Within N12, CuTi2As3 in P-4m2 is found to have a volume of 15 Å³/atom. Within r²SCAN, GaAl2N3 in P3m1 (at 4.5 GPa) is found to have a change in volume of -2.059 %.